Formula; Symmetry; Method; Shear modulus (Hill average) [GPa]; Young's modulus (Hill average) [GPa]; Elastic constant C11 [GPa]; Elastic constant C12 [GPa]; Elastic constant C13 [GPa]; Elastic constant C33 [GPa]
VPt8 intermetallic; I4/mmm; PET-OMat-S (machine-learned potential); 71.53; 195.3; 340.4; 164.4; 214.4; 300.6
Ba5O4; I4/m; MACE-MPA-0 (machine-learned potential); 20.31; 50.96; 50.88; 15.43; 31.80; 65.63
Mg2SeTe; I-42d; DFT (PBEsol); 13.21; 35.85; 52.07; 36.86; 36.89; 51.73
Ti2MoCr3; P4/mmm; MACE-MPA-0 (machine-learned potential); 51.53; 141.1; 328.4; 123.4; 108.0; 289.9